DFT results

Calculations on pyrochlore Ru2Gd2O7 (2 1 1) (on: cation) with DFT (r2SCAN) (remark: with the NH3 split) yield an adsorption energy of NH3 at a cation site of -2.11 eV and a ΔΔE_ads(H2O − NH3) at a metal/metalloid ion site of 0.57 eV.